| Compound | System | Functional | Remark | Result |
|---|---|---|---|---|
| surface reaction NH<sub>3</sub>_ads → NH<sub>2</sub>_ads + H_ads on Ir(211) with 1.8 × 10¹⁴ cm⁻² of preadsorbed CH<sub>2</sub>CHCH<sub>2</sub> | in-plane cell area 1.09 nm² | optB88-vdW//rev-vdW-DF2 | the same calculation in rev-vdW-DF2 missed its lab check on clean surfaces' barriers | E<sub>a</sub> from the adsorbed reactant 0.95 eV; activation energy of the reverse reaction from the separately adsorbed products 1.62 eV; change in transition-state energy from the clean surface, with both energies relative to the gas 0.28 eV |
| *Al(CH<sub>3</sub>)Cl → *Al(CH<sub>3</sub>) + *Cl on NiAl(100) (Al-terminated) | - | r²SCAN+rVV10//rev-vdW-DF2 | the same calculation in rev-vdW-DF2 missed its lab check | E<sub>a</sub> from the adsorbed reactant 0.16 eV |
| reaction Rh(EtCp)(CO)2* → Rh(cyclo[C(CHCH3)CHCHCHCH])(CO)2* + H* on Rh(111) precovered with 10.2 O per nm² | in-plane cell area 1.57 nm² | rev-vdW-DF2 | this method missed its lab check on clean surfaces' barriers; the barrier may be far too high, as the path may not begin at the reactant's lowest pose | E<sub>a</sub> from the adsorbed reactant 1.47 eV; apparent activation barrier, referenced to the gas-phase reactant -0.96 eV; change in transition-state energy from the clean surface, with both energies relative to the gas 1.88 eV |
| acetylacetonate ligand transfer to the Al/Ru-terminated RuAl(110) surface (AlH(acac)* → AlH* + acac*) | acac: acetylacetonate | rev-vdW-DF2 | this method missed its lab check; DFT didn't follow the whole path | E<sub>a</sub> from the adsorbed reactant 1.51 eV |
| reaction Mo((CH3)3CN)2Cl2* → Mo(CH3C(CH2)(CH3)N)((CH3)3CN)Cl2* + H* on Mo(110) precovered with 9.1 NH per nm² | in-plane cell area 1.75 nm² | r²SCAN+rVV10//rev-vdW-DF2 | the same calculation in rev-vdW-DF2 missed its lab check on clean surfaces' barriers; the layer rearranges into a higher form than its reference, and a lower one may exist; the layer has a lower arrangement that the search missed | E<sub>a</sub> from the adsorbed reactant 0.99 eV |
| the reaction HI* → H* + I* on Ru(0001) precovered with 1.9 (Cp) per nm² | 1.59 nm² cell | rev-vdW-DF2 | this method missed its lab check on clean surfaces' barriers | E<sub>a</sub> from the adsorbed reactant 0.21 eV; activation energy of the reverse reaction from the separately adsorbed products 2.50 eV |
| reaction Al(CH3)2Cl* → Al(CH3)2* + Cl* on Al-terminated θ-CuAl2(001) precovered with 2.2 Me-amd per nm² | 1.83 nm² cell, Me-amd: N,N'-dimethylacetamidinate | RPBE//rev-vdW-DF2 | the layer rearranges into a lower form than its reference; the layer has a lower arrangement that the search missed; counts from the reactant's rearranged layer; the top may be too high, as its layer is in a higher form than the reactant's | E<sub>a</sub> from the adsorbed reactant 0.44 eV |
| elementary step *CH<sub>3</sub>C(CH<sub>2</sub>)NH<sub>2</sub> → *CH<sub>2</sub>C(CH<sub>2</sub>)NH<sub>2</sub> + *H on the Ni/Si-terminated (010) facet of NiSi in the cell setting with b < a < c | - | rev-vdW-DF2 | this method missed its lab check; a much lower path may exist | E<sub>a</sub> from the adsorbed reactant 1.53 eV; apparent activation barrier, referenced to the gas-phase reactant -0.88 eV |